DFT results

Compound  Symmetry  Case  Functional  Calculated band gap [eV]
tetragonal Al5P2As2Sb  I-4m2  on the lattice of Ga5P2As2Sb  B3LYP  2.19